Calculated properties

TaPd2Cu [I4/mmm, No. 139]; DFT (r2SCAN); ab-plane electron-phonon resistivity at 300 K: 29.51 uOhm cm; phonon-limited electrical resistivity ρc at 300 K: 46.65 uOhm cm; electron-phonon coupling strength λ: 0.234; electronic MFP λe (T = 300 K): 9.571 nm
Zr3SnO8 [P-43m, No. 215]; DFT (LDA); enthalpy of formation: -3.37 eV per atom
PbO2 [I4/m, No. 87], -4.5% axial strain in the [110] direction; rev-vdW-DF2; calculated smallest direct gap: 0.593 eV
HfZr3C4 [Pm-3m, No. 221]; DFT-PBEsol; ρ(300 K): 16.9 uOhm cm